La2GeMoO8 (I-4) / DFT-r2SCAN / shortest Mo–O bond length: 1.77 Å / shortest Ge–O bond length: 1.78 Å / shortest La–O bond length: 2.50 Å
Zn3BeTe4 (I-42m) / r2SCAN+rVV10 / shortest Be–Te bond length: 2.46 Å / shortest Zn–Te bond length: 2.62 Å
ordered Cd0.2Zn0.8Te0.8S0.2 (Imm2, No. 44) / r2SCAN+rVV10 / shortest Zn–S bond length: 2.33 Å / shortest Cd–S bond length: 2.57 Å / shortest Zn–Te bond length: 2.62 Å
MgNi2F6 (P-31m) / r2SCAN+U / shortest Mg–F bond length: 2.01 Å / shortest Ni–F bond length: 2.01 Å